Computed values

* NiSi(010) (clean surface, Pnma indexing, b = shortest axis), surface Ni atom (bonded to 4 Si, and to Cl of the adsorbate; 0.2 Å above the adsorbate-free surface's top heavy atom; one of 2 alike) beside reacted WOCl4 (split into Cl3OW (on Ni and Si) and Cl (on Si)), coverage 0.89 per nm²: r2SCAN on r2SCAN+rVV10 geometries (remark: the thin slab distorts; the surface is metastable, as it has a lower form; other products may be lower) Ni Bader charge (ground state) -0.29 e, final-state Bader charge of Ni, including the core-hole charge 0.06 e
* bare NiAl(110), surface Ni atom (bonded to 6 Al and 4 Ni, and to Ga of the adsorbate; 0.2 Å below the adsorbate-free surface's top heavy atom; one of 2 alike) beside reacted GaMe3 (split into C2H6Ga (on Ni) and CH3 (on Al and Ni)), coverage 1.08 per nm²: r2SCAN on r2SCAN+rVV10 geometries (remark: other products may be lower) Ni Bader charge (ground state) -1.78 e, final-state Bader charge of Ni, including the core-hole charge -0.96 e